We ran r2SCAN meta-GGA on Ag3Pd [Pm-3m] (on the lattice of Ag3Cu) and found that its lowest optical phonon at the zone centre (negative if imaginary) is 128.8 cm⁻¹.

We ran r2SCAN meta-GGA on CoTi₂H₂ [I4/mmm] and found that its lowest optical phonon at the zone centre (negative if imaginary) is 197.8 cm⁻¹.

We ran DFT (PBEsol) on AlGaAu₂O₄ [Pmma] (remark: doubtful: the gap is so narrow that the bands may be inverted) and found that its mean electron mass is 0.46 m_e.

We ran SevenNet-0 (machine-learned potential) on SnPb₃S₄ [R3̄m] (-1.2% (0001) biaxial strain) and found that its energy relative to the unstrained cell is 1.401 meV/atom and its mean in-plane stress, positive in tension is -0.701 GPa.

In experiments on Cd0.75Hg0.25Te (alloy, F-43m), the optical gap is 1.15 eV (film, electrodeposited as x = 0.72, annealed at 300 C with Hg loss, optical absorption). When HgCd₃Te₄ [R3m] (uniaxial strain ε = +1.5% along [11̄00]) is calculated with HSE06 hybrid DFT, the calculated smallest direct gap is 0.856 eV, the energy relative to the unstrained cell is 1.053 meV/atom and the uniaxial stress, positive in tension is 0.642 GPa.

We ran DFT (PBEsol) on GaAg₅Ca [I4̄m2] and found that its lowest optical phonon at the zone centre (negative if imaginary) is 42.35 cm⁻¹, its resistivity from phonons at 300 K (in the basal plane) is 17.45 μΩ cm, its resistivity from phonons at 300 K (along c) is 19.39 μΩ cm, its electron-phonon coupling constant λ is 0.447 and its electrons' mean free path at 300 K is 8.525 nm.

We ran WC on Hf₂N (dihafnium nitride) [R3̄m] (remark: doubtful: it includes the strain energy of another functional's geometry) and found that its energy of formation is -1.26 eV/atom.

We ran r2SCAN meta-GGA on hcp Ru [P63/mmc] (+1.5% uniaxial strain along [11-20]) and found that its mean transverse strain is -0.345 %.

When InPdAgSc [F4̄3m] is calculated with DFT (PBEsol), the energy of formation is -0.60 eV/atom.

We ran AM05+U on Tl₂VF₄ [I4/mmm] (+1.6% (001) biaxial strain) and found that its largest spin moment on one atom is 2.708 μB.

When KOsF₆ (potassium hexafluoroosmate(V)) [R3̄m] is calculated with DFT (PBEsol) (remark: doubtful: two programs disagree under PBEsol), the longitudinal speed of sound in a polycrystal is 2.253 km/s, the transverse speed of sound in a polycrystal is 1.087 km/s and the elastic Debye temperature is 145.4 K.

When NbTi₃C₂N₂ [Pmm2] is calculated with DFT-LDA, the net moment is 0.01 μB/atom.